DFT (r2SCAN) run on Yb4SiSe3 (Pmmm) (remark: doubtful) finished: E − E(I4/mmm ordering) = -4.317 meV per atom
LAK run on Ge2Sn2STe3 (P4mm, No. 99) finished: atomic volume = 31.0 Å3/atom
rSCAN run on MgTiO3 (magnesium titanium trioxide) (R32, No. 155), R32 ordered phase, 12% dissimilar pairs finished: computed bandgap energy = 1.13 eV [lab value: MgTiO3 (geikielite, R-3): band gap 3.7 eV]
hybrid DFT (HSE06) run on Y3Ni4Ge4 (Immm, No. 71) finished: atomic volume = 16.6 Å3/atom
PBEsol+DMFT run on MnHfF6 (R-3, No. 148) finished: maximum long-time d-shell magnetic moment in the paramagnetic phase = 4.913 μB, largest unscreened (instantaneous) d-shell local moment = 4.921 μB
PET-OMat-S (machine-learned potential) run on K6ZnCdH10 (I-42m, No. 121), (001) in-plane biaxial strain of +2% finished: atomic volume = 19.1 Å3/atom
SOGGA11 run on Mn2NiMoO6 (R3), at 8 GPa finished: N(E) within ~0.2 eV of EF = 0.551 states/eV per atom, degree of spin polarisation around EF = -36.36 %, maximum atom-resolved spin moment = 3.846 μB
v2-sregTM run on Ca2N2Br (C2/c), -1% biaxial strain in the (010) plane (remark: doubtful: the average over energy may be far from the value at the Fermi level itself, and can even change the other way) finished: N(E) within ~0.2 eV of EF = 0.374 states/eV per atom
WC run on LiSr2AuO4 (P4/mmm, No. 123) finished: directionally averaged hole effective mass (harmonic mean) = 1.286 mₑ
DFT (r2SCAN) run on W5Te8 (C2/m, No. 12), uniaxial strain ε = -1.5% along [001] finished: length of lattice vector a = 12.46 Å, lattice constant b = 7.808 Å, c-axis length = 8.779 Å, theoretical density = 10.36 g/cm^3, ⟨dNN⟩ = 2.675 Å, min. W–1NN distance = 2.646 Å
HISS run on NbCo6Si5 (Cmmm, No. 65), at p = 6 GPa finished: N(E) within ~0.4 eV of EF = 0.230 states/eV per atom
r²SCAN+rVV10 run on SiCl4 (silicon(IV) chloride) (I-43m, No. 217) finished: computed minimum direct energy gap = 6.503 eV
SevenNet-l3i5 (machine-learned potential) run on Ti4Mn3Pd (P4/mmm, No. 123), uniaxial strain ε = +1.6% along [110] finished: elastic strain energy = 1.565 meV per atom, uniaxial stress (+ tensile, − compressive) = 2.243 GPa
DFT (r2SCAN) run on HfZr2CrC4 (P-1, No. 2), P-1 configuration finished: atomic volume = 12.0 Å3/atom
PET-MAD-S 1.6 (machine-learned potential) run on kesterite-type Cu2HgSnSe4 (remark: without LO-TO splitting) finished: highest Γ-point phonon frequency = 204 cm-1
PET-OMat-S (machine-learned potential) run on AuCuPS4 (I-4) finished: atomic volume = 21.6 Å3/atom